Simulation summary

At the DFT (LDA) level, a (101) surface slab of CoSn2 (cobalt distannide) (approximately 8 Å thick, with Si on the outermost Sn sites) shows a work function φ of 4.8 eV.

At the PET-MAD-S 1.6 (machine-learned potential) level, TiAl2 (001) [I41/amd] (12.0-Å-thick slab) shows a surface energy γ of 1.7 J/m².